Al$_3$Zr [I4/mmm], tetragonal D0₂₃ phase, Pearson symbol tI16
functional: PBEsol + non-self-consistent spin-orbit coupling on rescaled r2SCAN geometries
remark: not checked against measurements
bulk ballistic conductance per unit area along [110] at 300 K: 0.434 ×10¹⁵ S/m²

ZrSi$_2$ [Cmcm]
functional: PBEsol on rescaled r2SCAN geometries
remark: not checked against measurements
bulk ballistic conductance per unit area along [001] at 300 K: 0.377 ×10¹⁵ S/m²

Pt$_2$Al$_3$ [P$\bar{3}$m1]
functional: RPBE on rescaled r2SCAN geometries
remark: not checked against measurements
bulk ballistic conductance per unit area along [1$\bar{1}$00] at 300 K: 0.476 ×10¹⁵ S/m²

Pt$_2$Si [I4/mmm]
functional: RPBE on rescaled r2SCAN geometries
remark: not checked against measurements
bulk ballistic conductance per unit area along [001] at 300 K: 0.970 ×10¹⁵ S/m²